Formula, Symmetry, System, Method, Remark, Result
SrMg6As2, P4/mmm, at 3 GPa, PBEsol, doubtful, N(E) within ~0.2 eV of EF 0.378 states/eV per atom
MgCu2WN4, I-42m, -1.5% uniaxial strain along [100], v2-sregTM, -, N(E) within ~0.2 eV of EF 0.644 states/eV per atom
CdSe, Fm-3m, -, AM05, -, N(E) within ~0.2 eV of EF 0.327 states/eV per atom; mean carrier speed at the Fermi energy 4.006 10⁵ m/s
YZrGe, I4/mmm, -, r2SCAN, -, N(E) within ~0.2 eV of EF 1.066 states/eV per atom
TaPd7, I4/mmm, +3% biaxial strain in the (110) plane, PBEsol, -, "N(E) within ~0.2 eV of EF 0.504 states/eV per atom; strain-induced change in total energy 29.33 meV per atom; average in-plane normal stress (+ tensile, − compressive) 10.32 GPa"
LuAg4, I4/m, -, BEEF-vdW, -, N(E) within ~0.2 eV of EF 0.363 states/eV per atom
Co4Al3Ge, P4/mmm, at 10 GPa, AM05, -, N(E) within ~0.2 eV of EF 0.572 states/eV per atom; spin polarization near the Fermi level 18.08 %; largest single-site spin moment (m_max) 0.443 μ_B
V2Cr2Al5, Immm, -, PBEsol, -, N(E) within ~0.2 eV of EF 0.749 states/eV per atom; spin polarization near the Fermi level -2.31 %; largest single-site spin moment (m_max) 1.135 μ_B